1. monoclinic hafnium(IV) oxide (P21/c), (v(Hf) + v(O)) complex, charge -1, spin 1/2, on the O site with 3 Hf at a mean 2.08 Å, about C1 symmetry, nucleus: O with 2 Hf at 1.93 to 1.98 Å, 2.79 Å from the atom with the most spin: HSE06 hybrid DFT (remark: this charge is never the stable one) principal ¹⁷O hyperfine value (smallest in size) -4.10 MHz, principal ¹⁷O hyperfine value (middle in size) -4.31 MHz, principal ¹⁷O hyperfine value (largest in size) -20.9 MHz, core-polarization part of the isotropic ¹⁷O hyperfine coupling 4.42 MHz
2. hydrogen–sodium neutral-atom pair in isolation, lowest state found, impact parameter b = 0, vs. Ecm: scalar-relativistic MP2 (remark: not checked against measurements) distance of closest approach (at 1 eV) 1.201 Å, distance of closest approach (at 3 eV) 1.064 Å, distance of closest approach (at 10 eV) 0.800 Å, distance of closest approach (at 30 eV) 0.521 Å, distance of closest approach (at 100 eV) 0.3239 Å, distance of closest approach (at 300 eV) 0.1962 Å
3. acac* → CH3C(O)CHC(CH2)O* + H* on the Ni(111) surface, acac: acetylacetonate: r2SCAN+rVV10//rev-vdW-DF2 (remark: the same calculation in rev-vdW-DF2 missed its lab check) activation barrier from the adsorbed reactant 0.85 eV
4. the reaction SiHCl3* → SiHCl2* + Cl* on Si-terminated IrSi(011) (axes b < a < c): RPBE//rev-vdW-DF2 (remark: the path may rise further; only an estimate, as no saddle converged; the reactant is unbound in this method, so this means little) activation barrier from the adsorbed reactant 0.17 eV